HSE06 hybrid DFT predicts that the Si_Ga–H_i center in zinc-blende gallium arsenide (charge +1, spin 1/2, about C3v symmetry, nucleus: Ga with 4 As at 2.44 to 2.46 Å, 6.8 Å from the atom with the most spin, mean of 3 alike) (remark: this charge is never the stable one) has a local spin population from Voronoi analysis of 0.008 electrons, a Ns↑ − Ns↓ in the atom's PAW sphere of 0.002 electrons, an integrated p spin density inside the atomic PAW sphere of 0.003 electrons and a Nd↑ − Nd↓ in the atom's PAW sphere of 0.001 electrons.

HSE06 on r²SCAN geometries predicts that an O atom (bonded to 2 Ga and 1 Zn; 4.00 Å from the defect) at an O vacancy holding one H (charge +1; as H on metal; the missing O was bonded to 1 Ga and 3 Zn; nearest metals Zn at 1.6 Å, Ga at 2.3 Å, Zn at 2.5 Å, Ga at 3.0 Å and Zn at 3.2 Å) in non-crystalline In–Ga–Zn oxide with [In]:[Ga]:[Zn] = 1:3:6 (remark: such values missed their lab check; a learned potential made the glass) has a ¹⁷O NMR quadrupolar coupling parameter C_Q of 5.49 MHz.

r2SCAN meta-GGA gives Tl-doped SiGe (F-43m, 3.7×10²⁰ cm⁻³, 1.56% of Si sites substituted) (ordered-alloy model without spin-orbit coupling, periodic arrangement of neutral dopant atoms, undoped bulk r2SCAN cell dimensions) (remark: the same calculation in HSE06 missed its lab check) a theoretical host band gap change from the same number of free holes alone (jellium countercharge, no dopant atoms) of 0.008 eV, an optical mass of the pristine host at the same hole density with compensating jellium of 0.299 mₑ and an unscreened plasma energy of the pristine host with as many holes and a uniform compensating background charge of 1.30 eV.

rev-vdW-DF2 gives the band of the O-H stretch of hydrogen-bonded OH bonded to Si (one mode per cell) at the reacting site after the step Ta-O-H* + HfCl4 → Ta-O-HfCl3* + HCl (earlier: TaCl5 binds at O-H and loses Cl as HCl, then H2O replaces the grafted group's Cl with OH, releasing HCl (four times)) on low-cristobalite SiO2(101) (single-silanol coverage: 4.9 nm⁻²) (supercell cross-section 1.6 nm²) (remark: not checked against measurements; the product may have lower forms) an IR intensity per cell with the field normal to the surface of 210 km/mol.

r2SCAN meta-GGA gives N on O's site in HfZrO4 (space group Pc) (on the O site with 2 Hf + 1 Zr neighbours at a mean 2.11 Å, net spin 1 μB at charge +2 and 0 μB at charge +1, in a metastable form at charge +2) (remark: this method missed its lab check) a double donor level (+/2+) above Ev of 0.87 eV and a double donor level (+/2+) below Ec of 3.60 eV.

rev-vdW-DF2 on r²SCAN+rVV10 geometries predicts that one triplet O2 molecule in Na2Si2O5 with an amorphous structure (remark: not checked against measurements; a learned potential made the glass; the search can miss sites where the gas takes an electron or reacts) has an incorporation energy at the lowest-energy site (relative to the isolated gas species, negative if bound, median of 5 supercells) of -0.02 eV.

TASK on r²SCAN geometries predicts that Zn2SnO4 (P4122) with Hf on 25% of the Sn sites (3.1×10²¹ cm⁻³) (periodic array of neutral dopants, at the undoped r2SCAN lattice, no spin-orbit coupling) (remark: not checked against measurements) has a theoretical host Eg without dopants of 2.893 eV and a theoretical HOMO–LUMO gap of the doped supercell over the sampled k-points of 3.194 eV.

DD-r²SCAN predicts that the point defect N_i in monoclinic zirconium dioxide (space group P21/c, No. 14) (total magnetic moment 1 μB for q = +4 and 0 μB for q = +3, metastable configuration at q = +3) (remark: one charge is never the lowest (negative U); such barriers missed their lab check, and real ones can be far lower) has a classical barrier for electron capture at charge state +4 (configuration-coordinate diagram) of 1.70 eV and a Marcus activation energy for electron capture by the defect in charge state +4 of 1.30 eV.

PBEsol ΔSCF on r²SCAN geometries predicts that Ca on Al's site next to Ge on Al's site in alpha-Al2O3 (space group R-3c) (charge 0, atom: Ge with 6 O at 1.89 to 1.92 Å, part of the defect) (remark: such values missed their lab check) has a ΔEB(Ge 2p) relative to Ge_Al (q = +1) of -0.62 eV.

ωB97M-V/C-PCM//B3LYP-D4 gives the aqueous cleavage of the Hf-N bond of HfF3-NH2 (a cluster model of the oxidised surface of a nitride of Hf) by HF (3 further explicit waters, etchant at 1 mol/L, a path on which the metal first binds the new group) (remark: this method missed its lab check; the change with temperature is unreliable; the metal has fewer neighbors than in many solids, so may react far more easily than its film; the metal may hold too few waters; ωB97M-V's barriers on metals are below measured ones) a per-bond log10 TST rate (rate in s⁻¹) for 1 M etchant at T = 80 °C of 6.4.

RPBE on r²SCAN geometries gives the point defect Zr_Al in IrAl (space group Pm-3m, No. 221) (remark: not checked against measurements; a structure wasn't relaxed in its final electronic state) a heat of solution of zirconium (references: bulk Zr and bulk Al) of 0.83 eV.

PBEsol on HSE06 geometries predicts that the Lu_Hf–Li_i center in monoclinic hafnia (space group P21/c, No. 14) (charge +1, spin 1/2, about C1 symmetry, nucleus: O with 1 Li at 1.80 Å, 2 Hf at 2.05 to 2.16 Å and 1 Lu at 2.21 Å, 2.82 Å from the atom with the most spin) has a ¹⁷O A_iso of -7.38 MHz, an axial component of the ¹⁷O hyperfine tensor, (A∥ − A_iso)/2 of -8.99 MHz and a local spin population from Voronoi analysis of 0.056 electrons.

HSE06 hybrid DFT gives the point defect N_S in sphalerite (zinc sulphide) (N↑ − N↓ equivalent to 0 μB at q = +1 and 1 μB at q = 0) (remark: it has rearranged away from the named sites) a donor level (0/+) above Ev of 0.12 eV and a donor level (0/+) below Ec of 3.26 eV.

r²SCAN+rVV10 with HSE06 band edges gives the point defect B_Sb in BiSbTe3 (space group P2/m, No. 10) (chemically ordered alloy, elemental reservoirs (Δμi = 0 for all species)) (remark: an unsure finite-size correction; not checked against measurements) a defect formation energy at mid-gap of 1.98 eV and a defect charge state q (EF at midgap) of 0.00 e.

HSE06 on r²SCAN geometries gives an O atom (bonded to 2 In and 1 Ga; 2.82 Å from the defect) at interstitial H (charge -1; as a hydroxyl; nearest metals Ga at 2.4 Å, In at 2.7 Å, In at 2.7 Å, In at 2.9 Å and In at 3.1 Å) in non-crystalline In–Ga–Zn oxide with [In]:[Ga]:[Zn] = 4:1:1 (remark: such values missed their lab check; a learned potential made the glass; metals trap two of the electrons, and in HSE06 such forms are almost never as stable as charge +1; includes a lasting rearrangement of the glass) a ¹⁷O NMR quadrupolar coupling parameter C_Q of 5.43 MHz.

HISS gives the point defect Bi_La in hexagonal lanthana (space group P-3m1, No. 164) (total magnetic moment 0 μB for q = 0 and 1 μB for q = -1, metastable configuration at q = 0) (remark: one charge is never the lowest (negative U); the host also self-traps holes; such values missed their lab check) a vertical optical emission energy, defect to valence band, charge -1 before capture of 3.04 eV.

HSE06 ΔSCF on r²SCAN geometries predicts that an O atom (neighbours Ga at 1.82 Å (which has 4 O), Ga at 1.91 Å (5 O), In at 2.17 Å (6 O)) in amorphous In-Ga-Zn oxide (In:Ga:Zn = 2:3:1) (defect-free, quenched sample 6) (remark: not checked against measurements; a learned potential made the glass) has an O 1s core-level binding energy shift relative to the O average in the defect-free film of -0.45 eV.

CCSD(T)//ωB97X-D3(BJ) gives the gas-phase dissociation AlMe2(NEt2) → AlMe(NEt2) + CH3 (remark: not checked against measurements) a 0 K bond dissociation energy of 3.58 eV.

HSE06 hybrid DFT predicts that Zn_i point defect near the interface of a-HfO2 on a-In3GaZn2O8 (0.2 Å into the amorphous HfO2 from interface 2, bonded to 4 O at charge +2, Fermi level at the VBM of amorphous In3GaZn2O8, against hcp Zn) (remark: one site in one model; a hybrid's energy for a metal is a doubtful reference; not checked against measurements) has a defect formation energy in charge state +2 of -4.39 eV.

HSE06 hybrid DFT predicts that the point defect Sn_Ta in ferroelectric lithium tantalate (remark: the carriers may be the host's own; a charge may not be stable; the host's gap is unsure; not checked against measurements) has a transition level (+/3+) above Ev of 1.01 eV and a transition level (+/3+) below Ec of 4.42 eV.

rev-vdW-DF2 gives an ordered monolayer of the phosphonic acid C12H27O3P (R-PO(OH)2 → RPO3H* + H*, R = dodecyl, H* on a surface anion) on clean AlN(10-10) surface (4.32 molecules per square nanometre, with 2 in the computational cell) (remark: not checked against measurements; protons moved, so the layer isn't quite the equation's product; the molecules pull a cation off the surface, and may etch it) a reaction energy per molecule relative to the uncoated surface and gas-phase molecules (negative = favorable) of -6.49 eV and an energy change per unit area on reaction of the gas with the uncoated surface (negative if energy is released) of -28.0 eV/nm².

detailed balance with unit sticking on rev-vdW-DF2 gives a MoO2I2 surface species on tetragonal MoSi2(110) with Mo and Si in the outermost layer (remark: this method missed its lab check on binding energies) a log10 of the desorption rate constant in s⁻¹ at 200 °C of -28.8, a log10 of the desorption rate constant in s⁻¹ at 300 °C of -20.6 and a log10 of the desorption rate constant in s⁻¹ at 400 °C of -14.9.

HSE06 on r²SCAN geometries predicts that 4H-SiC (P63mc) with Se on 2.78% of the C sites (1.3×10²¹ cm⁻³) (periodic array of neutral dopants, site beside 4 Si (hexagonal), at the undoped r2SCAN lattice, site symmetry m, no spin-orbit coupling) (remark: not checked against measurements; another form is close in energy, and other methods may prefer it; one dopant per cell can't show mixed charge states) has a number of mobile carriers per dopant in the bands of the host of 0.00.

r2SCAN meta-GGA gives an O atom (bonded to 3 Ga and 1 Zn; 2.92 Å from the defect) at interstitial H (charge +1; as a hydroxyl; nearest metals Zn at 2.5 Å, Ga at 2.5 Å, Ga at 2.6 Å, Zn at 2.6 Å and Ga at 2.7 Å) in amorphous In-Ga-Zn oxide (In:Ga:Zn = 1:4:1) (remark: such values missed their lab check; a learned potential made the glass) a ¹⁷O NMR quadrupolar coupling parameter C_Q of 3.95 MHz and a quadrupolar asymmetry of 0.65.

ωB97M-V/C-PCM//B3LYP-D4 gives the aqueous cleavage of the Si-C bond of Si(OH)3-CH3 (a cluster model of a low-k organosilicate) by OH⁻ (4 further explicit waters, etchant at 1 mol/L, associative path) (remark: this method missed its lab check; the change with temperature is unreliable; B3LYP-D4 and ωB97M-V disagree, so the saddle may be misplaced) a per-bond log10 TST rate (rate in s⁻¹) for 1 M etchant at T = 80 °C of -6.2.

r²SCAN+rVV10 gives antipolar orthorhombic (Pbca) Hf0.5Zr0.5O2 with Gd on 12.5% of the cation sites and compensating vacancies on 3.12% of the O sites (clamped to the polar phase's (111) plane at -2% biaxial strain, in its own lowest orientation, one quasi-random Hf14Zr14Gd4O62 cell) a mean Gd charge state from Bader partitioning, positive for electron loss of 2.21 e, a mean Hf charge state from Bader partitioning, positive for electron loss of 2.72 e, a mean Zr charge state from Bader partitioning, positive for electron loss of 2.68 e and a mean O charge state from Bader partitioning, positive for electron loss of -1.36 e.

HSE06-D3(BJ)//r²SCAN+rVV10 predicts that the reaction Al(NH2)* + F* + NH3(g) → Al(NH2)2* + HF(g) at a top Al atom (originally bonded to 6 F) on (01-12) surface of α-AlF3 at its hexacoordinate site (1.92 nm^2 surface supercell) (remark: not checked against measurements) has a reaction energy of ligand uptake of 0.47 eV.

HISS predicts that H_i point defect near the interface of a-HfO2 on a-Al2O3 (within amorphous HfO2, 5.8 Å off interface 1, attached to 1 O in charge state q = +1, to 3 Hf in charge state q = -1) (remark: one site in one model; the H stays a proton, with its electrons on the stack's own atoms; its depth differs with its charge; the same calculation in HSE06 missed its lab check) has an effective correlation energy U_eff at charge state 0 of -1.40 eV.

r²SCAN ΔSCF on r²SCAN+rVV10 geometries predicts that a C atom (bonded to 3 H and C; one of 2 alike) of intact adsorbed iPrOH on bare C54-TiSi2(001) (coverage 0.64 per nm²) (remark: not checked against measurements; the thin slab distorts; the surface is metastable, as it has a lower form) has an initial-state part of the C 1s shift (relative to C bonded to 3 H and C in gaseous iPrOH, a mean over 2 such atoms, after adding the adsorbate-free surface's work function) of 1.04 eV.

ωB97M-V//ωB97X-D3(BJ) predicts that the protonolysis reaction GeCl2(NH2)2(g) + NH3(g) → GeCl(NH2)3(g) + HCl(g) has a ΔH_rxn at 298 K of 54.9 kJ/mol, a ΔG_rxn (100 °C, 1 bar) of 55.6 kJ/mol, a ΔG_rxn (200 °C, 1 bar) of 56.0 kJ/mol, a ΔG_rxn (300 °C, 1 bar) of 56.2 kJ/mol and a ΔG_rxn (400 °C, 1 bar) of 56.4 kJ/mol.

LAK on r²SCAN geometries predicts that an O atom (bonded to 3 In and 1 Ga at 1.85 to 2.51 Å) in amorphous In-Ga oxide (In:Ga = 1:1) (defect-free, quenched sample 6) (remark: such values missed their lab check; a learned potential made the glass) has a ¹⁷O NMR quadrupolar coupling parameter C_Q of -3.66 MHz.

HSE06-D3(BJ)//r²SCAN+rVV10 with a ωB97M-V cluster correction gives the reaction N-H* + Zr(MeCp)2Me(OMe) → N-Zr(MeCp)2(OMe)* + CH4 (first ligand exchange) on NH2/NH-terminated β-Si3N4(0001) (6.0 and 6.0 nm⁻², respectively) (slab area 1.50 nm² per cell) (remark: r2SCAN+rVV10 missed its lab check on barriers) a transition-state energy above the adsorbed reactants of 1.86 eV, a ΔE‡ relative to separated reactants of 1.04 eV, a ΔE‡_rev (adsorbed products → TS) of 2.40 eV and an overall kinetic barrier (largest E_later − E_earlier over all pairs of states, counting desorption) of 1.86 eV.